First-principles data

| Crystal | Space group | System | Functional | Result | experiment |
|---|---|---|---|---|---|
| Sn2Cu3Ni3 | Pm | +2% strain along [100], no Poisson relaxation | DFT (PBEsol) | electronic density of states near the Fermi level (within about 0.2 eV) 0.514 states/eV per atom; E(ε) − E(0) 3.247 meV/atom; uniaxial stress σ (positive in tension) 3.831 GPa | - |
| ordered In0.75Ga0.25N | Pm | under biaxial strain of +1% in the (010) plane | PET-MAD-S 1.6+D3(BJ) (machine-learned potential) | E(ε) − E(0) 2.325 meV/atom; direction-averaged in-plane stress σ_ip (positive for tension) 2.635 GPa | - |
| wurtzite BP | P63mc | - | DFT (PBE) | C33 450.9 GPa; C44 134.7 GPa; Poisson's ratio ν_H in the Hill approximation 0.124; Vickers hardness H_V from an empirical formula 24.61 GPa; longitudinal wave velocity of the polycrystalline aggregate 11.34 km/s; shear sound speed (polycrystalline) 7.429 km/s | BP (F-43m): Poisson's ratio 0.19, Vickers hardness 33 GPa (indentation) |
| AuCsF2 | R-3m | - | PBEsol+U | mean atomic volume 19 Å³ per atom | - |